Simulation summary

| formula | symmetry | theory | remark | result |
|---|---|---|---|---|
| Be2ZnSSe2 | Cmc21 | mBEEF | - | volume 18 Å³ per atom |
| Al3P2As | Imm2 | GFN1-xTB (tight binding) | - | bulk modulus 69 GPa |
| BaCaSbF | P4/nmm | BEEF-vdW | - | shear modulus (Hill average) 13.74 GPa; Young's modulus (Hill average) 35.59 GPa; elastic constant C11 54.12 GPa; elastic constant C12 16.37 GPa; elastic constant C13 21.80 GPa |
| MoAu3Zn2 | P4/mmm | LAK | doubtful: it includes the strain energy of another functional's geometry | formation energy 0.1 eV per atom |